Computed values

| Compound | Space group | Method | Result |
|---|---|---|---|
| beta-BaZn2As2 | I4/mmm, no. 139 | r²SCAN | ρ 6.02 g/cc; energy above the lowest-energy combination of other phases 28 meV/atom; cohesive energy 2.96 eV atom⁻¹; electronic density of states at the Fermi level N(EF) 0.01 per eV per atom |
| NbMn2Co4Si | P4/mmm, no. 123 | r²SCAN | ρ 8.00 g/cc; cohesive energy 4.87 eV atom⁻¹; electronic density of states at the Fermi level N(EF) 0.257 per eV per atom |
| K4MgTe3O12 | R-3m, no. 166 | r²SCAN | ρ 4.61 g/cc; energy above the lowest-energy combination of other phases 166 meV/atom; cohesive energy 3.75 eV atom⁻¹; electronic density of states at the Fermi level N(EF) 0.27 per eV per atom |
| Cs7Ag2Cl10 | I-4m2, no. 119 | r2SCAN+rVV10 | ρ 4.12 g/cc; energy above the lowest-energy combination of other phases 81 meV/atom; cohesive energy 3.15 eV atom⁻¹; electronic density of states at the Fermi level N(EF) 0.25 per eV per atom |
| MoCoNi | Pnma | PBEsol | ρ 10.02 g/cc; electronic density of states at the Fermi level N(EF) 1.17 per eV per atom |
| Tl2CuBeF6 | Cmcm, no. 63 | r²SCAN | ρ 6.33 g/cc; cohesive energy 4.11 eV atom⁻¹ |
| Sr4FeO5 | Cmcm, no. 63 | r2SCAN+rVV10 | ρ 5.00 g/cc; cohesive energy 5.40 eV atom⁻¹ |
| LiMgVF7 | C2, no. 5 | r2SCAN+U | ρ 3.26 g/cc; energy above the lowest-energy combination of other phases 20 meV/atom |